{"formula": "bare Al(111)", "case": "surface Al atom (bonded to 6 Al, and to Cl of the adsorbate; 0.4 Å above the adsorbate-free surface's top heavy atom; one of 2 alike) beside reacted Cl2 (split into 2 × Cl (on Al)), coverage 0.91 per nm²", "xc": "r²SCAN+rVV10", "remark": "other products may be lower", "shortest Al-Al bond distance [Å]": 2.85, "longest Al–Al bond length [Å]": 2.86, "length of the Al-Cl bond to the adsorbed species [Å]": 2.18}